Calculated properties

TiNbC2 [R-3m] by r²SCAN → ΔH_f -0.84 eV/atom
Sc3SnB [Pm-3m] by r²SCAN+rVV10 → ΔH_f -0.70 eV/atom
Y2AuP [Cmcm] by r²SCAN → ΔH_f -1.38 eV/atom
Rb7O3F [Cmcm] by r²SCAN → ΔH_f -1.35 eV/atom
TmNi2Al3 [P6/mmm] by r²SCAN → ΔH_f -0.70 eV/atom
MgMo2O4 [Fd-3m] by r²SCANh → ΔH_f -2.13 eV/atom
Pt2Sc2O7 [Fd-3m] by r²SCAN → ΔH_f -2.15 eV/atom
Li2Mn3TiO8 [C2/m] by r²SCAN+U → ΔH_f -2.35 eV/atom